Crystal; System; Theory; Remark; Gibbs energy of the reactant complex relative to the separated reactants (25 °C) [kJ/mol]; Gibbs energy of the first transition state relative to the separated reactants (Si-O forms, 25 °C) [kJ/mol]; Gibbs energy of the first intermediate relative to the separated reactants (adduct, 25 °C) [kJ/mol]; Gibbs energy of the second intermediate relative to the separated reactants (adduct, 25 °C) [kJ/mol]; Gibbs energy of the third intermediate relative to the separated reactants (adduct, 25 °C) [kJ/mol]; Gibbs energy of the fourth transition state relative to the separated reactants (Si-O forms, 25 °C) [kJ/mol]
the aqueous cleavage of the Si-N bond of Si(OSiH3)(NH2)2-NHSiH3 (a cluster model of silicon oxynitride) by acid hydrolysis with H3O⁺; 3 further explicit waters, etchant at 1 mol/L, associative path; ωB97M-V/C-PCM//B3LYP-D4; this method missed its lab check; -13.0; 5.4; -14.8; 3.0; -59.9; -26.4